Crystal & Case & Functional & Remark & E$_B$(Mo 3d5/2) (E$_F$ = 0, calibrated to one experimental line) [eV] & Binding energy offset of the molybdenum 3d5/2 photoemission peak from the substrate's own peak [eV] \\
\hline
Mo(110)-(2×1) with 0.5 ML of O in threefold hollow sites & surface Mo atom (bonded to O and 10 Mo, and to C of the adsorbate; 1.1 Å below the adsorbate-free surface's top heavy atom) beside intact adsorbed benzaldehyde, adsorbate coverage of 0.89 per nm² & RPBE ΔSCF on r2SCAN+rVV10 geometries & its lab check passed, but had no case like this & 227.83 & -0.07 \\